DFT results

formula	case	theory	remark	E_B(Ga 2p3/2) (adsorbate-free surface E_vac = 0, calibrated to one experimental line) [eV]
bare β-Ga2O3(010)	surface Ga atom (bonded to 3 O, and to C of the adsorbate; 0.1 Å above the adsorbate-free surface's top heavy atom; one of 2 alike) beside reacted AlMe3 (split into C2H6Al (on Ga and O) and CH3 (on Ga)), coverage 0.73 per nm²	HSE06 ΔSCF on r2SCAN+rVV10 geometries	its lab check passed, but had no case like this; the surface is metastable, as it has a lower form; its calibration, in a metal, may not carry over; other products may be lower	1122.91
non-crystalline Si₃N₄ with 4.3 F and 4.3 NH terminations per nm²	Ga atom (bonded to 3 C, and to N of the surface) of intact adsorbed GaMe3, θ = 0.86 nm⁻²	HSE06 ΔSCF on r2SCAN+rVV10 geometries	its lab check passed, but had no case like this; one small patch, and a learned potential made the glass; the surface is metastable, as it has a lower form; its calibration, in a metal, may not carry over	1120.95
pristine GaN(10-10)	surface Ga atom (bonded to 4 N, and to Al of the adsorbate; 1.1 Å below the adsorbate-free surface's top heavy atom) beside reacted AlCl3 (split into AlCl2 (on Ga and N) and Cl (on Ga)), θ = 1.01 nm⁻²	HSE06 ΔSCF on r2SCAN+rVV10 geometries	its lab check passed, but had no case like this; its calibration, in a metal, may not carry over; other products may be lower	1121.75